DFT results

With DFT (LDA), we obtain for the beta-GaN(110) surface (9.5 Å thin film) an electron affinity (EA) of 4.38 eV. When GaN (P63mc) is measured, the electron affinity is 4.1 eV (n-type).

Calculations on Hg_Li (site 2 of 2) in AgCl5Li4 in R-3m, #166 (1 in every 12 substituted) with PET-OMat-S (machine-learned potential) yield a substitution energy of 3.78 eV.

Calculations on In2Ga3AlN6 in P3m1 with HSE06@PBE yield a calculated maximum gap around the Fermi energy of 1.533 eV and a calculated highest occupied to lowest unoccupied eigenvalue gap of 1.533 eV.

Calculations on a sheet of Ni2SSe in P4mm, #99 (5-layer-thick film) with rev-vdW-DF2 yield an electronic DOS in a window of about ±0.2 eV centered on the Fermi energy of 1.201 states/eV per atom.

With DFT-PBE, we obtain for In_Au (6-fold site) in Au7Cs4Sn2 in R-3m, #166 (1 in every 14 substituted) (remark: doubtful: it includes the strain energy of another functional's geometry) a substitution energy of 0.33 eV.

Calculations on the Ir2MgSi(110) surface in Fm-3m, #225 (4.2 Å thin film) with DFT-PBEsol yield a work function of 4.45 eV.

Calculations on the CaF2-type CoSi2(110) surface (9.4 Å thin film) with DFT-PBE yield an electronic DOS in a window of about ±0.2 eV centered on the Fermi energy of 0.539 states/eV per atom.

Calculations on CdO3Si in R32, #155 with DFT-PBE yield a ΔEf of -1.78 eV atom⁻¹. Experimentally, CdO3Si (phase not stated) has a formation enthalpy of -284.5 kcal/mol (298 K).

Calculations on a sheet of S2Si in P4_2/nmc, #137 (thickness 1 layer) with HSE06@PBE yield a calculated lowest direct band-gap energy E_dir of 3.340 eV.

With MACE-MPA-0 (machine-learned potential), we obtain for the triclinic P4Ru(001) surface (11.6 Å thin film) a surface formation energy of 1.24 J/m^2.

With PBE+D3, we obtain for the (11-20) surface of CdHgSSe in R3m (4.3 Å film) an electron affinity (EA) of 4.07 eV.

With DFT-PBEsol, we obtain for a (010) film of As3Nb2P (approximately 8 Å thick, indexed in the ordered unit cell, with Bi on the outermost As sites) (remark: doubtful: the cells may differ in a second way, such as a distortion that only some of them made, so their differences needn't come from the stated change) a separation between a replacement atom and the closest atom in the rest of the thin film of 2.674 Å.